First-principles data

| Compound | Symmetry | System | Method | Computed minimum direct band gap [eV] |
|---|---|---|---|---|
| Li3Bi | P63/mmc | on the lattice of Li3Sb | B1WC | 1.805 |
| GeSb$_{2}$S$_{4}$ | R-3m, rhombohedral | -1% biaxial strain in the (0001) plane | rVV10 | 0.475 |
| Mg$_{3}$CdS$_{3}$Se | Cm, monoclinic | - | HSE06 | 3.385 |
| Zn$_{5}$S$_{2}$SeTe$_{2}$ | R3m, rhombohedral | +1% uniaxial strain along [1-100] | r²SCAN | 0.819 |
| Ca$_{4}$AsSe$_{2}$Cl | I4/mmm, tetragonal | - | HSE06 | 2.317 |
| Ga$_{3}$NAs$_{2}$ | I-4m2, tetragonal | +1.5% biaxial strain in the (001) plane, other dimensions held | r2SCAN0 | 1.069 |
| CdZn$_{2}$STe$_{2}$ | I-4m2, tetragonal | +1.5% uniaxial strain along [001] | r²SCAN | 1.227 |
| Ba$_{3}$Mg$_{3}$AsN$_{2}$H$_{3}$ | R3, rhombohedral | - | HSE06 | 2.099 |